Simulation summary

Within DFT-r2SCAN, HfCoPt₂(100) (#139) (5.8 Å slab) is found to have a calculated bandgap of 0.00 eV.

The (101) surface of Hf8Sn (I4/mmm) (7.8 Å film) was studied in DFT-r2SCAN, where its calculated bandgap equals 0.00 eV.